Calculated properties

At the r2SCAN+rVV10 level, Ni6FeMn in Cmmm (remark: doubtful: it includes the strain energy of another functional's geometry) shows a ΔH_f of -0.19 eV/atom.
At the PBEsol level, Sn2PbBaO6 in P4/mmm (remark: doubtful: it includes the strain energy of another functional's geometry) shows a ΔH_f of -1.86 eV/atom.
At the r²SCAN level, ordered Hf0.5Zr0.5GeO4 in Cm shows a m_e* of 0.55 m_e.
According to PBE, Pt3TiSi4 in Pm has a shortest Pt nearest-neighbour distance of 2.420 Å and a distance from Pt to its farthest first-shell neighbor of 3.084 Å.